Simulation summary

Compound; Case; Functional; Remark; Core-level Al 2p3/2 binding-energy shift (relative to the substrate's own line) [eV]
hydroxylated α-Al2O3(0001) termination with 15.3 μ-OH/nm²; "surface Al atom (bonded to 5 O, and to S of the adsorbate; 0.8 Å below the adsorbate-free surface's top heavy atom) beside the adsorbed product of the step OH* + EtSH → SEt* + H2O, adsorbed at a surface density of 0.73 × 10¹⁴ per cm²"; HSE06 ΔSCF on r²SCAN+rVV10 geometries; "its lab check passed, but had no case like this; the product may have lower forms"; 0.22